Calculated properties

## CsK4Br5 [Immm]
r²SCAN results
formation energy: -1.98 eV/atom

## GdHg2Cd intermetallic [Fm-3m, no. 225]
r²SCAN results
formation energy: -0.42 eV/atom